PBEsol at r2SCAN's lattice run on α-quartz SiO2 (P3221), Al on Si's site next to interstitial K, charge 0, C1 symmetry finished: mean distance from Al to 3 O neighbours (for the defect's Al) = 1.732 Å